A (0001)-oriented surface of Ir3Al4 in R-3m, #166 (6.7-Å-thick slab) was studied in mBEEF, where its density of states within about 0.2 eV of the Fermi level equals 0.400 states/eV per atom.